Calculated properties

According to HSE06, a complex of a tin dopant on a silicon site and the oxygen vacancy in low quartz (SiO2) (charge +1, spin 1/2, about C1 symmetry, nucleus: Si with 4 O at 1.58 to 1.81 Å, part of the defect, 4.13 Å from the atom with the most spin) (remark: this charge is never the stable one) has a net unpaired spin inside the atomic Voronoi polyhedron of 0.001 electrons.
At the LAK on r2SCAN geometries level, an O atom (bonded to 3 In at 2.08 to 2.14 Å) in amorphous In-Ga-Zn-O (In:Ga:Zn = 5:1:3) (defect-free, quenched sample 4) (remark: such values missed their lab check; a learned potential made the glass; the sign means little, as η is near 1) shows a ¹⁷O NMR quadrupolar coupling parameter C_Q of -4.54 MHz.
At the HSE06 level, monoclinic (P21/c) ZrO2 with Sb on 18.8% of the cation sites and compensating vacancies on 4.69% of the O sites (stress-free, one quasi-random Zr26Sb6O61 cell) shows an average clamped static dielectric constant of 22.9, a minimum principal static dielectric constant (clamped, constant strain) of 19.4, a second-largest principal static permittivity at constant strain of 23.0 and an ε_max^S (static, largest principal value) of 26.2.
According to HISS, STHs (O-O peroxide defect, q = +2) in a-In-Ga-O (In/Ga = 1/1) (on atoms within a few Å of an O site at the top of the valence band, originally bonded to Ga at 1.85 Å, In at 2.02 Å, In at 2.22 Å) (remark: a learned potential made the glass; not checked against measurements, and a related check on crystals missed; one site in one model) has a trap depth Ec − Et (0/2+) of 1.70 eV and a trap level Et − Ev (0/2+) of 1.84 eV.
According to RPBE ΔSCF on r2SCAN+rVV10 geometries, a surface Mo atom (bonded to 10 Mo, and to C and Al of the adsorbate; 0.1 Å above the adsorbate-free surface's top heavy atom) beside the adsorbed product of the step AlMe2* → AlMe* + Me* (earlier: AlMe3 monomer dissociates at its bond to Me) on bare Mo(110) slab (coverage 0.89 per nm²) (remark: its lab check passed, but had no case like this; the product may have lower forms) has a binding energy of the Mo 3d5/2 photoemission line (zero at the Fermi level, calibrated using one measured line) of 227.81 eV and a Mo 3d5/2 core-level shift with respect to the substrate line of -0.09 eV.
According to rev-vdW-DF2//r2SCAN+rVV10, the etch step (*Si)SiCl3 + Cl2(g) → *SiCl + SiCl4(g) (Cl2 breaking the last Si-Si back bond; once the site has reacted with 2 HCl) on Si(100)-(2×1), with one H on each dimer atom (1.18 nm² cell) (remark: not checked against measurements) has an energy of adsorption before the reaction step (negative if bound) of -0.27 eV and a most favorable ΔEr among the sites examined, with reactants and products both at infinite separation of -3.08 eV.
According to PBEsol on HSE06 geometries, a tungsten dopant on a silicon site in 4H-SiC (4H polytype, charge +1, spin 1/2, on the quasi-cubic site of Si, about Cs symmetry, nucleus: Si with 4 C at 1.88 to 1.89 Å, 3.18 Å from the atom with the most spin) has a net unpaired spin inside the atomic Voronoi polyhedron of 0.024 electrons.
According to RPBE, HBr/β-Mo2N(001) (clean surface) (coverage 0.69 per nm², intact) (remark: the same calculation in r2SCAN+rVV10 missed its lab check; the surface is metastable, as it has a lower form; at best metastable, as a reacted form is lower in r2SCAN+rVV10) has an Ead (negative values indicate attraction to the surface) of -0.05 eV.
According to ωB97M-V//ωB97X-D3(BJ), gaseous tBuSH (name: tert-butanethiol) has a first vertical ionization energy of 9.04 eV and an adiabatic ionization energy of 8.92 eV.
According to ωB97M-V/SMD//B3LYP-D4, the reaction of H3PO4 with Sn(OH)3–OSn(OH)3 (model compound for SnO2) that cleaves the Sn–O linkage in aqueous solution (3 further explicit waters, etchant at 1 mol/L, a path on which the metal first binds the new group) (remark: this method missed its lab check; includes the metal's uptake of water; the metal may hold too few waters; forms with a further bridge, which can be much lower, were left out) has a G(reactant complex) − G(separated reactants) at 25 °C of -42.0 kJ/mol, a free energy of TS1 (Sn–O formation with H transfer) relative to the isolated reactants at 25 °C of -28.3 kJ/mol, a Gibbs energy change at 25 °C from the separated reactants to the first intermediate (bond uncleaved, metal bearing a new group other than water) of -46.1 kJ/mol, a second-intermediate free energy referenced to the free reactants (bond not yet broken, entering group other than water bonded to the metal, 25 °C) of -97.9 kJ/mol and a ΔG of the product complex vs. separated reactants (25 °C) of -48.8 kJ/mol.
According to HSE06, interstitial Pt in β-Si3N4 (space group P63/m) (net spin 1 μB at charge -1 and 0 μB at charge -2) (remark: one charge is never the lowest (negative U); such energies were too low in their lab check) has a classical (Franck-Condon) emission energy for radiative electron capture at charge -1 of 0.81 eV, a vertical photoionisation energy for electron release from charge state -2 of 2.60 eV, a vertical photoluminescence energy for hole capture at charge -2 of 3.16 eV and a vertical optical transition energy for hole ionization at q = -1 of 4.95 eV.
According to CCSD(T)//PBE0-D3(BJ), the gas-phase reaction GaH2 → GaH + H (remark: not checked against measurements) has a BDE at 298 K of 158.3 kJ/mol.